Simulation summary

We ran r2SCAN+U on monoclinic BaLaNiNbO6 (P21/m) and found that its shear modulus of elasticity is 73 GPa and its Young modulus is 186 GPa. When Rb3Ba2W2O8(AsO4) (P21) is calculated with r2SCAN0, the magnetization M is 0.0 Bohr magnetons per atom.